Calculated properties

[LDA] Ga2PSb, (010)-oriented slab, ~7 Å thick ({11-20} of the parent hexagonal lattice), outermost Ga replaced by Al (remark: doubtful): mean density of states in a window of roughly ±0.2 eV centred on EF = 0.399 states/eV per atom
[HSE] Pd5Sn, (110) film, about 9 Å thick ({111} on the underlying cubic axes): mean density of states in a window of roughly ±0.2 eV centred on EF = 0.387 states/eV per atom
[GGA-PBEsol] ScTiIr [P-62m], (10-10) surface, 9.4 Å film: mean density of states in a window of roughly ±0.2 eV centred on EF = 1.338 states/eV per atom
[r2SCAN+SOC] tetragonal Ti2In3 [P4/m, #83]: mean density of states in a window of roughly ±0.2 eV centred on EF = 0.594 states/eV per atom
[r2SCAN+SOC] Zr4Zn3Al [P4/mmm], (110) surface, 6.5 Å film: mean density of states in a window of roughly ±0.2 eV centred on EF = 1.063 states/eV per atom
[GGA-PBEsol] tetragonal Sc8Ta [I4/mmm, #139], (001) facet, 9.0 Å thick: mean density of states in a window of roughly ±0.2 eV centred on EF = 1.614 states/eV per atom
[vdW-DF-C09] tetragonal Rh4Ni3Ge [I4/mmm, #139], (100) facet, 7.6 Å thick: mean density of states in a window of roughly ±0.2 eV centred on EF = 1.635 states/eV per atom, spin polarisation near the Fermi level = -14.93 %, maximum atom-resolved spin moment = 0.425 μ_B
[WC] hexagonal Ca2YGa6 [P6/mmm, #191], (10-10) facet, 6.3 Å thick (remark: doubtful): mean density of states in a window of roughly ±0.2 eV centred on EF = 0.661 states/eV per atom
[r²SCAN] tetragonal MgNi4As2 [P4_2/mnm, #136], (001) facet, 7.3 Å thick: mean density of states in a window of roughly ±0.2 eV centred on EF = 0.906 states/eV per atom
[SOGGA] PtCu4 [I4/m], (001) surface, 5.5 Å film: mean density of states in a window of roughly ±0.2 eV centred on EF = 0.370 states/eV per atom
[HISS] tetragonal SrMg2Rh2 [P4/mbm, #127]: mean density of states in a window of roughly ±0.2 eV centred on EF = 0.208 states/eV per atom
[r²SCAN] MgZrZn2, (110) film, about 9 Å thick, with In for the outermost Mg: mean density of states in a window of roughly ±0.2 eV centred on EF = 0.595 states/eV per atom
[r2SCAN+D3(BJ)] tetragonal Nb2In5 [P4/mbm, #127], (100) facet, 5.0 Å thick: mean density of states in a window of roughly ±0.2 eV centred on EF = 0.710 states/eV per atom
[SG4] trigonal Y2RhZn6 [P-3m1, #164], (11-20) facet, 11.1 Å thick: mean density of states in a window of roughly ±0.2 eV centred on EF = 0.625 states/eV per atom
[mBEEF] tetragonal SmCo2B2 [I4/mmm, #139]: mean density of states in a window of roughly ±0.2 eV centred on EF = 0.757 states/eV per atom, spin polarisation near the Fermi level = 53.60 %, maximum atom-resolved spin moment = 5.397 μ_B
[HISS] Ti5O2, (001) film, about 8 Å thick, with V for the outermost Ti: mean density of states in a window of roughly ±0.2 eV centred on EF = 0.388 states/eV per atom
[r²SCAN] tetragonal IrInO4 [I4_1md, #109], (110) facet, 7.0 Å thick: mean density of states in a window of roughly ±0.2 eV centred on EF = 0.671 states/eV per atom
[HSE] Zr2TaSiC4 [P3m1]: mean density of states in a window of roughly ±0.2 eV centred on EF = 0.365 states/eV per atom
[optB88-vdW] tetragonal Ca5PdAg4 [P4/mmm, #123]: mean density of states in a window of roughly ±0.2 eV centred on EF = 0.645 states/eV per atom
[r2SCAN+D3(BJ)-ATM+SOC] hexagonal ZrNb3N4 [P-6m2, #187], (11-20) facet, 6.0 Å thick: mean density of states in a window of roughly ±0.2 eV centred on EF = 0.608 states/eV per atom
[GGA-PBEsol] tetragonal BaIr2B2 [I4/mmm, #139], (101) facet, 3.7 Å thick: mean density of states in a window of roughly ±0.2 eV centred on EF = 0.503 states/eV per atom
[r2SCAN+rVV10] monoclinic NbPt6Ni2 [C2/m, #12], (100) facet, 11.0 Å thick: mean density of states in a window of roughly ±0.2 eV centred on EF = 0.838 states/eV per atom
[GGA-PBEsol] C40 titanium disilicide [P6_222, #180], (11-20) facet, 6.2 Å thick: mean density of states in a window of roughly ±0.2 eV centred on EF = 0.709 states/eV per atom
[rev-vdW-DF2] ScZrIn [P63/mmc], (10-10) surface, 8.6 Å film (remark: doubtful: the cells may differ in a second way, such as a distortion that only some of them made, so their differences needn't come from the stated change): mean density of states in a window of roughly ±0.2 eV centred on EF = 1.231 states/eV per atom
[GGA-PBEsol] trigonal NiCuSb2 [P-3m1, #164], (10-10) facet, 14.0 Å thick: mean density of states in a window of roughly ±0.2 eV centred on EF = 0.400 states/eV per atom
[GGA-PBEsol] orthorhombic La2Ni2Zn [Immm, #71], (100) facet, 6.5 Å thick: mean density of states in a window of roughly ±0.2 eV centred on EF = 0.857 states/eV per atom
[GGA-PBEsol] tetragonal Ag3Cu [P4/nmm, #129]: mean density of states in a window of roughly ±0.2 eV centred on EF = 0.281 states/eV per atom
[r2SCAN+rVV10+SOC] Ir3Al4 [R-3m], (0001) surface, 13.5 Å film: mean density of states in a window of roughly ±0.2 eV centred on EF = 0.405 states/eV per atom
[r²SCAN] tetragonal Ru2AuAl3 [P4/mmm, #123], (110) facet, 6.5 Å thick (remark: doubtful): mean density of states in a window of roughly ±0.2 eV centred on EF = 0.473 states/eV per atom
[GGA-PBEsol] Ta2PtPd4 [C2/m]: mean density of states in a window of roughly ±0.2 eV centred on EF = 0.532 states/eV per atom
[GGA-PBEsol] tetragonal U2O2Te [I4/mmm, #139], (101) facet, 7.4 Å thick (remark: doubtful): mean density of states in a window of roughly ±0.2 eV centred on EF = 2.092 states/eV per atom, spin polarisation near the Fermi level = 96.84 %
[HSE] Ni2InSn2, (100)-oriented slab, approximately 9 Å in thickness, {100}-oriented with respect to the parent tetragonal axes: mean density of states in a window of roughly ±0.2 eV centred on EF = 0.314 states/eV per atom